Simulation summary

## KAgTe in P6̄m2
r²SCAN+SOC results
theoretical bandgap energy: 0.56 eV

## MgRh₅ in R32
HSE12s results
DOS near EF (about ±0.2 eV): 0.932 states/eV per atom
GH: 81.25 GPa
E_VRH: 218.1 GPa
C11: 371.3 GPa
C12: 162.3 GPa
C13: 151.3 GPa